Computed values

r2SCAN meta-GGA gives a Zn atom (bonded to 4 O; 3.17 Å from the defect) at an O vacancy holding one H (charge -1; as H on metal; the missing O was bonded to 1 In, 1 Ga and 1 Zn; nearest metals In at 1.5 Å, Ga at 1.7 Å, Zn at 1.9 Å, Zn at 3.4 Å and Zn at 3.4 Å) in amorphous InGaZnO4 of low density (5.24 g/cm³) (remark: not checked against measurements; a learned potential made the glass; metals trap two of the electrons, and in HSE06 such forms are almost never as stable as charge +1; without the cell's charged background, about 0.2 eV higher per unit of positive charge; with the core hole its sign may differ) an initial-state chemical shift of the Zn 1s binding energy from its mean in the defect-free film of 0.23 eV and an initial-state Zn 1s core-level binding energy shift relative to the same atom in the defect-free structure of -0.01 eV.